| crystal | space group | system | functional | result |
|---|---|---|---|---|
| SrAuSbTe3 | P21/m | 197Au Mössbauer spectrum | r2SCAN+rVV10 | QS(Au) -0.61 mm/s; principal component of the electric field gradient at the gold site -5.28 ×10²¹ V/m²; asymmetry parameter η of the Au EFG tensor 0.76 |
| intermetallic PdAuAl | Cmcm | Au-197 Moessbauer spectrometry | r²SCAN | QS(Au) -0.54 mm/s; principal component of the electric field gradient at the gold site -5.08 ×10²¹ V/m²; asymmetry parameter η of the Au EFG tensor 0.22 |
| intermetallic Sr$_2$AuSn$_3$ | Fmmm | Au-197 Moessbauer spectrometry | r²SCAN | QS(Au) 2.28 mm/s; principal component of the electric field gradient at the gold site 21.5 ×10²¹ V/m²; asymmetry parameter η of the Au EFG tensor 0.03 |
| C12H12AuClF6N3P | P-1 | 197Au Mössbauer spectrum | r2SCAN+rVV10 | QS(Au) 2.15 mm/s; principal component of the electric field gradient at the gold site 20.1 ×10²¹ V/m²; asymmetry parameter η of the Au EFG tensor 0.22 |
| palladium gold antimonide Pd$_8$AuSb$_2$ | C2/m | Au-197 Moessbauer spectrometry | r²SCAN | QS(Au) -0.75 mm/s; principal component of the electric field gradient at the gold site -6.98 ×10²¹ V/m²; asymmetry parameter η of the Au EFG tensor 0.21 |
| NbNiIr2 | P4/mmm | 193Ir Mössbauer spectrum | r²SCAN | QS(Ir) 2.12 mm/s; principal component of the electric field gradient at the iridium site 13.7 ×10²¹ V/m²; asymmetry parameter η of the Ir EFG tensor 0.17 |
| strontium iridium zinc boride SrIr$_2$Zn$_2$B | P4/mmm | Ir-193 Moessbauer spectrometry | r²SCAN | QS(Ir) -3.83 mm/s; principal component of the electric field gradient at the iridium site -23.8 ×10²¹ V/m²; asymmetry parameter η of the Ir EFG tensor 0.51 |
| calcium nickel gold germanide Ca$_2$Ni$_3$AuGe$_4$ | P$\bar{4}$m2 | Au-197 Moessbauer spectrometry | r²SCAN | QS(Au) 0.43 mm/s; principal component of the electric field gradient at the gold site 4.05 ×10²¹ V/m²; asymmetry parameter η of the Au EFG tensor 0.00 |
| scandium gold germanide Sc$_2$AuGe | P2$_1$/m | Au-197 Moessbauer spectrometry | r²SCAN | QS(Au) -1.70 mm/s; principal component of the electric field gradient at the gold site -14.0 ×10²¹ V/m²; asymmetry parameter η of the Au EFG tensor 0.97 |
| intermetallic Ti$_4$Pd$_3$Au$_2$ | C2/m | Au-197 Moessbauer spectrometry | r²SCAN | QS(Au) -0.58 mm/s; principal component of the electric field gradient at the gold site -5.34 ×10²¹ V/m²; asymmetry parameter η of the Au EFG tensor 0.37 |
| copper iridium fluoride CuIrF$_6$ | C2/c | Ir-193 Moessbauer spectrometry | r²SCAN | QS(Ir) -4.83 mm/s; principal component of the electric field gradient at the iridium site -31.1 ×10²¹ V/m²; asymmetry parameter η of the Ir EFG tensor 0.19 |
| lanthanum ruthenium iridium germanide La$_2$Ru$_3$IrGe$_4$ | P$\bar{4}$m2 | Ir-193 Moessbauer spectrometry | r²SCAN | QS(Ir) 0.91 mm/s; principal component of the electric field gradient at the iridium site 5.90 ×10²¹ V/m²; asymmetry parameter η of the Ir EFG tensor 0.00 |
| intermetallic SrAuGa$_4$ | Cmcm | Au-197 Moessbauer spectrometry | r²SCAN | QS(Au) 0.34 mm/s; principal component of the electric field gradient at the gold site 3.17 ×10²¹ V/m²; asymmetry parameter η of the Au EFG tensor 0.15 |
| lithium iridium oxide Li$_8$IrO$_6$ | R$\bar{3}$ | Ir-193 Moessbauer spectrometry | r²SCAN | QS(Ir) 5.89 mm/s; principal component of the electric field gradient at the iridium site 38.2 ×10²¹ V/m²; asymmetry parameter η of the Ir EFG tensor 0.06 |
| AuCs$_6$I$_2$Br$_3$ | C2/m | Au-197 Moessbauer spectrometry | r2SCAN+rVV10 | QS(Au) 0.14 mm/s; principal component of the electric field gradient at the gold site 1.16 ×10²¹ V/m²; asymmetry parameter η of the Au EFG tensor 0.98 |
| TlAuCl2 | R-3m | 197Au Mössbauer spectrum | r2SCAN+rVV10 | QS(Au) -3.73 mm/s; principal component of the electric field gradient at the gold site -35.1 ×10²¹ V/m²; asymmetry parameter η of the Au EFG tensor 0.00 |